First-principles data

RuPtNi3Al5 (P4mm), (110) surface, 4.2 Å film by DFT-PBEsol (remark: doubtful) → electronic DOS in a window of about ±0.2 eV centered on the Fermi energy 0.618 states/eV per atom
Zr2WGe2 (P4/mbm), (100) surface, 13.6 Å film by WC → electronic DOS in a window of about ±0.2 eV centered on the Fermi energy 0.659 states/eV per atom
Al2ZnNi3(110) (P4/mmm, no. 123), 8.1 Å slab by r²SCAN-L → electronic DOS in a window of about ±0.2 eV centered on the Fermi energy 0.478 states/eV per atom
NiRh (I41/amd, no. 141) by HSEsol (remark: doubtful: a missing or small moment may come from starting with too little spin, or none) → electronic DOS in a window of about ±0.2 eV centered on the Fermi energy 0.866 states/eV per atom